First-principles data

1. gold palladium tin antimonide (Au2PdSn2Sb) in P-4m2: MACE-MPA-0 (machine-learned potential) lowest optical-branch frequency at the BZ center (negative for an imaginary mode) -28.71 cm^-1